Calculations on the gas-phase dissociative ionization e⁻ + Ti(OMe) → Ti⁺ + OCH3 + 2 e⁻ with PBE0-D3(BJ)//ωB97X-D3(BJ) (remark: not checked against measurements; a ground state's spin is unsure) yield a 0 K thermochemical limit for the reaction of 10.54 eV.
With CCSD(T)//ωB97X-D3(BJ), we obtain for the Y⁺ + O + 2e⁻ channel of gas-phase YO electron ionization (remark: not checked against measurements; a ground state's spin is unsure) a 0 K thermochemical limit for the reaction of 13.27 eV.
Calculations on dissociative attachment (e + SbCl → Sb⁻ + Cl, gas phase) with CCSD(T)//ωB97X-D3(BJ) (remark: not checked against measurements) yield a 0 K thermochemical limit for the reaction of 2.00 eV.
Calculations on the gas-phase dissociative ionization e⁻ + SnMeCl → SnCl + CH3⁺ + 2 e⁻ with ωB97M-V//ωB97X-D3(BJ) (remark: not checked against measurements) yield a 0 K thermochemical limit for the reaction of 12.11 eV.
With CCSD(T)//ωB97X-D3(BJ), we obtain for the gas-phase dissociative ionization e⁻ + GeH2(NMe2) → GeH(NMe2) + H⁺ + 2 e⁻ (remark: not checked against measurements) a 0 K thermochemical limit for the reaction of 15.25 eV.
Calculations on dissociative electron attachment to gas-phase IrOCl3 yielding O⁻ and IrCl3 with r²SCAN-D4//ωB97X-D3(BJ) (remark: not checked against measurements) yield a 0 K thermochemical limit for the reaction of 2.68 eV.
Calculations on the process e⁻ + FeI(CO) → FeI⁻ + CO (DEA, gas phase) with ωB97M-V//ωB97X-D3(BJ) (remark: not checked against measurements) yield a 0 K thermochemical limit for the reaction of -0.21 eV.
Calculations on the gas-phase dissociative electron attachment e⁻ + Ge(iPr)Cl3 → Ge(iPr)Cl2 + Cl⁻ with ωB97M-V//ωB97X-D3(BJ) (remark: not checked against measurements) yield a 0 K thermochemical limit for the reaction of 0.43 eV.
With B2GP-PLYP-D3(BJ)//ωB97X-D3(BJ), we obtain for the gas-phase ion-pair formation e⁻ + SiMe3(nPr) → SiMe3⁺ + nPr⁻ + e⁻ (remark: not checked against measurements) a 0 K thermochemical limit for the reaction of 10.01 eV.
Calculations on the gas-phase reaction e + Rh(O)H2 → RhH2 + O⁺ + 2e with PBE0-D3(BJ)//ωB97X-D3(BJ) (remark: not checked against measurements) yield a 0 K thermochemical limit for the reaction of 17.15 eV.
Calculations on the gas-phase dissociative electron attachment e⁻ + Zn(dmae) → Zn + dmae⁻ (dmae: 2-dimethylaminoethoxo) with PBE0-D3(BJ)//ωB97X-D3(BJ) (remark: not checked against measurements) yield a 0 K thermochemical limit for the reaction of -0.03 eV.
Calculations on the gas-phase dissociative electron attachment e⁻ + AlCl2(SMe) → AlCl(SMe) + Cl⁻ with r²SCAN-D4//ωB97X-D3(BJ) (remark: not checked against measurements) yield a 0 K thermochemical limit for the reaction of 1.34 eV.
Calculations on the gas-phase dissociative electron attachment e⁻ + TiEtCl → TiEt⁻ + Cl with B2GP-PLYP-D3(BJ)//ωB97X-D3(BJ) (remark: not checked against measurements) yield a 0 K thermochemical limit for the reaction of 4.37 eV.
Calculations on the gas-phase dissociative electron attachment e⁻ + SnMe2I2 → SnMe2I⁻ + I with PBE0-D3(BJ)//ωB97X-D3(BJ) (remark: not checked against measurements) yield a 0 K thermochemical limit for the reaction of 0.47 eV.
Calculations on the gas-phase ion-pair formation e⁻ + NiCl2(cod) → NiCl(cod)⁺ + Cl⁻ + e⁻ (cod: 1,5-cyclooctadiene) with r²SCAN-D4//ωB97X-D3(BJ) (remark: not checked against measurements; a ground state's spin is unsure) yield a 0 K thermochemical limit for the reaction of 6.55 eV.
With B2GP-PLYP-D3(BJ)//ωB97X-D3(BJ), we obtain for the gas-phase EI fragmentation MoF2Cl4 + e⁻ → [MoF2Cl3]⁺ + Cl + 2e⁻ (remark: not checked against measurements) a 0 K thermochemical limit for the reaction of 10.84 eV.
With r²SCAN-D4//ωB97X-D3(BJ), we obtain for the gas-phase ion-pair formation e⁻ + HfCl(NMe2)2 → HfCl(NMe2)⁺ + NMe2⁻ + e⁻ (remark: not checked against measurements) a 0 K thermochemical limit for the reaction of 9.89 eV.
With PBE0-D3(BJ)//ωB97X-D3(BJ), we obtain for dissociative electron attachment to gas-phase ZrCl(NH2)2 yielding Cl⁻ and Zr(NH2)2 (remark: not checked against measurements; a ground state's spin is unsure) a 0 K thermochemical limit for the reaction of 1.96 eV.
Calculations on the gas-phase dissociative ionization e⁻ + InFCl2 → InFCl⁺ + Cl + 2 e⁻ with ωB97M-V//ωB97X-D3(BJ) (remark: not checked against measurements) yield a 0 K thermochemical limit for the reaction of 12.15 eV.
With CCSD(T)//ωB97X-D3(BJ), we obtain for the gas-phase dissociative ionization e⁻ + cyclohexanone → C6H9O (SMILES O=C1[CH]CCCC1) + H⁺ + 2 e⁻ a 0 K thermochemical limit for the reaction of 17.50 eV.
Calculations on the gas-phase dissociative electron attachment e⁻ + AsHPh → AsPh + H⁻ with r²SCAN-D4//ωB97X-D3(BJ) (remark: not checked against measurements) yield a 0 K thermochemical limit for the reaction of 2.22 eV.
Calculations on the gas-phase dissociative electron attachment e⁻ + CF3SO3H → CF3SO3 + H⁻ (parent molecule: trifluoromethanesulfonic acid) with CCSD(T)//ωB97X-D3(BJ) (remark: not checked against measurements) yield a 0 K thermochemical limit for the reaction of 3.99 eV.
Calculations on the gas-phase dissociative electron attachment e⁻ + MeNH2 → NHMe + H⁻ (parent molecule: methylamine) with B2GP-PLYP-D3(BJ)//ωB97X-D3(BJ) (remark: not checked against measurements) yield a 0 K thermochemical limit for the reaction of 3.61 eV.
With ωB97M-V//ωB97X-D3(BJ), we obtain for the gas-phase dissociative electron attachment e⁻ + Ga(MeCp)Me2 → GaMe2 + MeCp⁻ (remark: not checked against measurements) a 0 K thermochemical limit for the reaction of 1.26 eV.
With r²SCAN-D4//ωB97X-D3(BJ), we obtain for the gas-phase dissociative electron attachment e⁻ + Nb(NMe2)2 → Nb(NMe2) + NMe2⁻ (remark: not checked against measurements) a 0 K thermochemical limit for the reaction of 2.97 eV.
Calculations on the gas-phase dissociative ionization e⁻ + SiClI2 → SiClI + I⁺ + 2 e⁻ with PBE0-D3(BJ)//ωB97X-D3(BJ) (remark: not checked against measurements) yield a 0 K thermochemical limit for the reaction of 12.07 eV.
With CCSD(T)//ωB97X-D3(BJ), we obtain for the gas-phase dissociative electron attachment e⁻ + SnMe3I → SnMe3 + I⁻ (remark: not checked against measurements) a 0 K thermochemical limit for the reaction of 0.10 eV.
With B2GP-PLYP-D3(BJ)//ωB97X-D3(BJ), we obtain for the gas-phase dissociative electron attachment e⁻ + Sr(C5Me5)2 → Sr(C5Me5) + C5Me5⁻ (remark: not checked against measurements) a 0 K thermochemical limit for the reaction of 2.24 eV.
With B2GP-PLYP-D3(BJ)//ωB97X-D3(BJ), we obtain for C2H3⁻ formation by dissociative electron capture in gaseous GeH(vinyl) with loss of neutral GeH (remark: not checked against measurements) a 0 K thermochemical limit for the reaction of 2.59 eV.
Calculations on the gas-phase EI fragmentation MnCl(CO)2 + e⁻ → [Mn(CO)2]⁺ + Cl + 2e⁻ with PBE0-D3(BJ)//ωB97X-D3(BJ) (remark: not checked against measurements) yield a 0 K thermochemical limit for the reaction of 10.77 eV.
Calculations on the gas-phase EI fragmentation MoO2Cl + e⁻ → [MoOCl]⁺ + O + 2e⁻ with CCSD(T)//ωB97X-D3(BJ) (remark: not checked against measurements; some of this molecule's thresholds have a large triples correction) yield a 0 K thermochemical limit for the reaction of 14.67 eV.
Calculations on the gas-phase dissociative electron attachment e⁻ + Hf(SiMe3)Cl3 → Hf(SiMe3)Cl2 + Cl⁻ with PBE0-D3(BJ)//ωB97X-D3(BJ) (remark: not checked against measurements) yield a 0 K thermochemical limit for the reaction of 1.97 eV.